First-principles data

At the r²SCAN level, nickel substituting for germanium in iron germanide (Fe₃Ge) (space group Pm3̄m) (site fraction 1/8) (remark: doubtful) shows a net spin magnetization integrated over the cell of 61.33 μ_B.
At the BLYP level, lithium bismuth sulfide (LiBiS) (space group P2₁/m) shows a calculated bandgap energy of 0.00 eV.
At the HSE03 level, intermetallic V₆MnRu (space group Amm2) shows a density of states within about 0.4 eV of the Fermi energy of 0.740 states/eV per atom.
At the HSE12s level, the (100) face of intermetallic Mg₄CuZn (space group I422) (t_film = 9.8 Å) (remark: doubtful) shows a density of states within about 0.2 eV of the Fermi energy of 0.433 states/eV per atom.
According to HSE, the (0001) face of phenacite-type Ge₃N₄ (t_film = 7.7 Å) has an electron affinity of 4.47 eV.
According to GGA-PBEsol, a neutral sulfur vacancy (4-fold site) in scandium hafnium sulfide (Sc₂HfS₄) (space group Cmmm) (28-atom supercell, referenced to the pure elements) has a formation energy of 4.09 eV.
According to PET-OMat-S (machine-learned potential), FeRh4Si2 (space group R-3m) has a c44 of 91.23 GPa, a Poisson's ratio νH in the Hill approximation of 0.322, an aggregate compressional wave velocity VP of 5.818 km s⁻¹, a polycrystalline transverse sound velocity of 2.983 km s⁻¹ and an elastic-constant Debye temperature TD of 413.6 K.
At the GGA-PBEsol level, intermetallic MgInBi (space group Pnma) shows a lowest Γ-point phonon frequency excluding acoustic modes (imaginary reported as negative) of 26.00 1/cm.